{"formula": "In3P2As", "sg": "Pmn21", "xc": "MACE-MPA-0 (machine-learned potential)", "compression modulus [GPa]": 63}
{"formula": "SrCaY4O8", "sg": "Amm2", "xc": "DFT-r2SCAN", "compression modulus [GPa]": 129}
{"formula": "lanthanum scandate", "sg": "P-6m2", "xc": "MACE-MPA-0 (machine-learned potential)", "compression modulus [GPa]": 111}
{"formula": "Sr2In3Bi2", "sg": "C2/m", "xc": "DFT-PBEsol", "compression modulus [GPa]": 36}